According to r2SCAN+rVV10, Ba4Pt in P2/m has an E_form of -0.44 eV atom⁻¹.

According to r2SCAN meta-GGA, Sn3InCa4 in Pmm2, orthorhombic has an E_form of -0.72 eV atom⁻¹.

At the r2SCAN meta-GGA level, Y4CSe3 in Cmmm, orthorhombic shows an E_form of -1.74 eV atom⁻¹.

At the r2SCAN+U+rVV10 level, MnCaI4 in C2/m, monoclinic shows an E_form of -1.33 eV atom⁻¹.

At the r2SCAN meta-GGA level, YCo3Ge2 in P6/mmm shows an E_form of -0.35 eV atom⁻¹.

At the r2SCAN+rVV10 level, La5SbSe4 in Immm, orthorhombic shows an E_form of -2.12 eV atom⁻¹.

According to r2SCAN meta-GGA, AgIr2Ba6 in P-31m, trigonal has an E_form of -0.21 eV atom⁻¹.

At the r2SCAN+rVV10 level, PdSCl4 in C2/c, monoclinic shows an E_form of -0.38 eV atom⁻¹.

At the r2SCAN meta-GGA level, Ti3Pr2O8Cl2 in Pbcn, orthorhombic shows an E_form of -3.35 eV atom⁻¹.

According to r2SCAN meta-GGA, Ag3SrSi in P4/nmm, tetragonal has an E_form of -0.23 eV atom⁻¹.

At the r2SCAN+rVV10 level, AgHgSe in C2/m shows an E_form of -0.13 eV atom⁻¹.

According to r2SCAN+rVV10, TmSCl in Pmmn, orthorhombic has an E_form of -2.55 eV atom⁻¹.

At the r2SCAN+rVV10 level, Pb9Cl2O8F16 in R-3, rhombohedral shows an E_form of -1.89 eV atom⁻¹.

According to r2SCAN meta-GGA, SnIrTi6 in Pm-3, cubic has an E_form of -0.44 eV atom⁻¹.

According to r2SCAN meta-GGA, MgCuSrF6 in P-31c, trigonal has an E_form of -3.27 eV atom⁻¹.

According to r2SCAN+U, ZrMn2CaO6 in R3, rhombohedral has an E_form of -2.81 eV atom⁻¹.

At the r2SCAN meta-GGA level, LaFe2PN in Cmcm shows an E_form of -0.91 eV atom⁻¹.

According to r2SCAN meta-GGA, type-II clathrate NaSi17 has an E_form of 0.06 eV atom⁻¹.

At the r2SCAN meta-GGA level, SrAg2GaAl in Imm2 shows an E_form of -0.30 eV atom⁻¹.

At the r2SCAN meta-GGA level, Rh5NbZr6 in Immm, orthorhombic shows an E_form of -0.69 eV atom⁻¹.

According to r2SCAN meta-GGA, IrZr6N4 in Cmcm, orthorhombic has an E_form of -1.62 eV atom⁻¹.

According to r2SCAN meta-GGA, Sc7Y in Immm, orthorhombic has an E_form of 0.05 eV atom⁻¹.

At the r2SCAN meta-GGA level, Hf5Al2N3 in R-3m, rhombohedral shows an E_form of -1.31 eV atom⁻¹.

According to r2SCAN meta-GGA, Sc6Ge2PS3 in C2/m, monoclinic has an E_form of -1.68 eV atom⁻¹.